Simulation summary

Crystal; System; Theory; Remark; Result
MeOH adsorbed on Si(100)-(2×1), with one H on each dimer atom; undissociated, 0.85 molecules/nm²; rev-vdW-DF2//r2SCAN+rVV10; not checked against measurements; E_ad (negative values indicate attraction to the surface) -0.27 eV
SiF4 adsorbed on amorphous SiO2 with 4.1 Si-CH3 per nm²; coverage 0.69 per nm², intact; ωB97M-V//r2SCAN+rVV10; "not checked against measurements; one small patch, and a learned potential made the glass"; E_ad (negative values indicate attraction to the surface) -0.41 eV
MoOF2 adsorbed on Mo(110) already carrying 10.7 O adatoms per square nanometre; surface cell area 1.12 nm²; optB88-vdW//rev-vdW-DF2; "the same calculation in rev-vdW-DF2 missed its lab check on clean surfaces; the layer rearranges into a higher form than its reference, and a lower one may exist; an adsorbed state may be short-lived; the layer has a lower arrangement that the search missed"; "adsorption energy, with more negative values meaning stronger binding -2.96 eV; shift in adsorption energy vs. the clean surface (positive if weaker) 1.48 eV"
AlMe3 adsorbed on chlorinated monoclinic HfO2(-111), with 2.3 terminal Cl and 6.9 bridging Cl per nm²; undissociated, 0.76 molecules/nm²; rev-vdW-DF2//r2SCAN+rVV10; "not checked against measurements; counts from the monomer, though the vapour can be largely dimers"; E_ad (negative values indicate attraction to the surface) -0.53 eV
TaCl5/a-Al2O3 (7.2 F nm⁻²); undissociated, 0.90 molecules/nm²; rev-vdW-DF2//r2SCAN+rVV10; "not checked against measurements; one small patch, and a learned potential made the glass; the surface is metastable, as it has a lower form; a bond of the surface opens"; E_ad (negative values indicate attraction to the surface) -1.28 eV